Calculated properties

compound; symmetry; case; method; remark; classical hole capture barrier at charge +1 from the configuration coordinate diagram [eV]; hole capture barrier from Marcus theory (initial charge state +1) [eV]
β-gallium oxide; C2/m; vacancy–H complex (V_{O}–H_{i}), 3-coordinate O site, mean O–Ga bond length 1.91 Å, spin-only moments 1 μB (charge +2) and 0 μB (charge +1), charge +2 in a higher-lying local minimum; HSE06 hybrid DFT; "one charge is never the lowest (negative U); the pair isn't bound at some charges; the host also self-traps holes; from an extrapolated curve; such barriers missed their lab check, and real ones can be far lower"; 0.28; 0.30